* Li2Al2SeS3 (Amm2), P1 order with 50% unlike pairs: SOGGA11-X (remark: doubtful: it includes the strain energy of another functional's geometry) ΔE relative to the C2 configuration 135.8 meV/atom
* Pd$_3$Cd (No. 221): PET-OMAD-S (machine-learned potential) bulk modulus 157 GPa
* CeNi (No. 63): DFT-PBEsol V/N 19.1 Å³/atom
* Sc2Ti6N (Fm-3m), +1.5% uniaxial strain along [001]: optB86b-vdW theoretical bandgap 0.00 eV
* NbAg$_5$Zn$_4$ (No. 123): PET-OMat-S (machine-learned potential) bulk modulus 96 GPa
* HfNbTaTiC$_4$ (No. 2), (100)-plane biaxial strain: -1.6%: PET-MAD-S 1.6 (machine-learned potential) E$_{strain}$ 8.772 meV/atom, average in-plane stress (tensile positive) -8.010 GPa
* Cs$_2$PbZn$_2$S$_4$ (No. 12), (001)-plane biaxial strain: +1.6%: PET-OMat-S (machine-learned potential) V/N 29.3 Å³/atom
* Ti$_3$FeO$_6$ (No. 36): DFT-r2SCAN onset energy of strong light absorption (abs. coeff. 10/μm) 0.579 eV, power reflection coefficient at 589 nm 22.46 %, n at 589 nm 2.048, optical constant k at λ = 589 nm 1.129, n at 193 nm 2.627, optical constant k at λ = 193 nm 1.464
* Hg$_3$ZnSTe$_3$ (No. 160): MACE-MPA-0 (machine-learned potential) V/N 32.8 Å³/atom
* Mg$_5$PdIn$_2$ (No. 139), (001)-plane biaxial strain: +0.5%: mBEEF (remark: doubtful) DOS near E$_F$ (about ±0.2 eV) 0.316 states/eV per atom
* LiCuAg3Zn4 (Imm2): DFT-HSE06 V/N 15.2 Å³/atom
* Cr6FeCo5 (Immm): DFT-PBEsol formation energy from the elements 0.19 eV atom⁻¹
* Al$_3$B$_3$N$_3$SbP$_2$ (No. 157), (0001)-plane biaxial strain: +1.5%: TASK onset energy of strong light absorption (abs. coeff. 10/μm) 3.214 eV, power reflection coefficient at 589 nm 23.48 %, n at 589 nm 2.879, optical constant k at λ = 589 nm 0.062, n at 193 nm 2.314, optical constant k at λ = 193 nm 1.538
* Al$_7$P$_2$Bi$_3$Sb$_2$ (No. 8): DFT-r2SCAN formation energy from the elements -0.22 eV atom⁻¹
* Mo$_2$WCo$_5$Ni$_4$ (No. 25): DFT-r2SCAN maximum first-shell bond length around nickel 2.586 Å
* Ag$_3$ReF$_7$ (No. 8): DFT-PBEsol ⟨d⟩ from the Re site to its 6 NNs 1.951 Å
* Zn$_2$La$_3$YO$_8$ (No. 38): DFT-PBEsol density ρ 6.843 g/cm3, average nearest-neighbour interatomic distance 2.095 Å, lattice parameter along the a axis 5.478 Å, lattice parameter b 5.474 Å, length of lattice vector c 12.37 Å, ⟨d⟩ from the Zn site to its 6 NNs 2.047 Å
* Be$_2$Si$_2$SbAs$_3$ (No. 5): DFT-PBEsol m$_h$* (harmonic average over directions) 0.196 m₀, median ħω of optical transitions 3.961 eV
* Ge4SiC5 (R3m): MS1 theoretical bandgap 0.00 eV
* TiV$_3$Te$_8$ (No. 166), uud state: rVV10 average nearest-neighbour interatomic distance 2.754 Å
* Sr$_2$ErPt$_4$Si$_3$ (No. 115), lattice parameters set to Sr$_2$ErPt$_4$Ga$_3$ values: MS1 total magnetic moment per atom 0.30 μB per atom
* Zr$_2$S$_2$SeTe (No. 6): HSE12s theoretical direct band gap 0.749 eV
* Ag2Sb2MnSe6 (C2), C2 order with 67% unlike pairs: DFT-HSE06 total magnetic moment per atom 0.42 μB per atom
* WC-type RuB, at p = 6 GPa: SOGGA power reflection coefficient at 589 nm 44.55 %, n at 589 nm 3.687, optical constant k at λ = 589 nm 2.151, n at 193 nm 2.387, optical constant k at λ = 193 nm 1.975